Simulation summary

Task: estimate the DFT (r2SCAN) result for Y3Ag4Zn4 (space group Immm).
Answer: imaginary part of the interband dielectric function at 0.5 eV 105, imaginary part of the interband dielectric function at 0.75 eV 48, imaginary part of the interband dielectric function at 1 eV 34, imaginary part of the interband dielectric function at 1.25 eV 20, imaginary part of the interband dielectric function at 1.5 eV 14 and imaginary part of the interband dielectric function at 2 eV 9.1

Q: What does DFT (r2SCAN) give for tetragonal Ti2Fe3Al (space group P4/mmm)?
A: The imaginary part of the interband dielectric function at 3 eV is 27 and the imaginary part of the interband dielectric function at 5 eV is 11.